perovskite SmVO3 by r2SCAN+U => ρ 7.12 g/cm^3, energy above the lowest-energy combination of other phases -90 meV/atom; vs observed: density = 7.03 g/cm³ (perovskite, from unit-cell volume)
Pd2AuTe6 [#162] by optB86b-vdW => ρ 8.61 g/cm^3, energy above the lowest-energy combination of other phases 1 meV/atom, DOS at the Fermi level 0.59 per eV per atom
MoZn5 [#65] by DFT (r2SCAN) => ρ 8.33 g/cm^3, energy above the lowest-energy combination of other phases 54 meV/atom, E_coh 2.16 eV atom⁻¹, DOS at the Fermi level 0.36 per eV per atom
Na2ReO3 [#11] by r2SCAN+rVV10 => ρ 7.23 g/cm^3, energy above the lowest-energy combination of other phases 101 meV/atom, E_coh 4.89 eV atom⁻¹
ScCu5Ga7 [#44] by DFT (r2SCAN) => ρ 7.57 g/cm^3, energy above the lowest-energy combination of other phases 31 meV/atom, E_coh 3.57 eV atom⁻¹, DOS at the Fermi level 0.24 per eV per atom
Ge2AsTe4 [#12] by r2SCAN+rVV10 => ρ 6.19 g/cm^3, energy above the lowest-energy combination of other phases 80 meV/atom, E_coh 2.97 eV atom⁻¹, DOS at the Fermi level 0.32 per eV per atom
YRuAl [#62] by r2SCAN+rVV10 => ρ 6.40 g/cm^3, energy above the lowest-energy combination of other phases 13 meV/atom, E_coh 5.51 eV atom⁻¹, DOS at the Fermi level 0.63 per eV per atom
NiAlSi [#216] by DFT (r2SCAN) => ρ 4.59 g/cm^3, energy above the lowest-energy combination of other phases -9 meV/atom, E_coh 4.83 eV atom⁻¹, DOS at the Fermi level 0.33 per eV per atom